Within PBE, gamma titanium aluminide is found to have a D(E) averaged from about 0.2 eV below to about 0.2 eV above EF of 0.906 states/eV per atom and an avg. Fermi velocity vF of 3.698 10⁵ m/s.

Within PBEsol, hcp indium is found to have a D(E) averaged from about 0.2 eV below to about 0.2 eV above EF of 0.462 states/eV per atom and an avg. Fermi velocity vF of 13.40 10⁵ m/s.

LaGa2 (P6/mmm) (+0.5% biaxial strain in the (0001) plane) was studied in r2SCAN, where its D(E) averaged from about 0.2 eV below to about 0.2 eV above EF equals 0.454 states/eV per atom, its avg. Fermi velocity vF equals 5.226 10⁵ m/s, its strain energy per atom equals 0.702 meV per atom and its average in-plane stress (tensile positive) equals 0.906 GPa.

Sn2HgPb2Te5 (P4mm, #99) (4 GPa) was studied in r²SCAN+rVV10, where its D(E) averaged from about 0.2 eV below to about 0.2 eV above EF equals 0.266 states/eV per atom.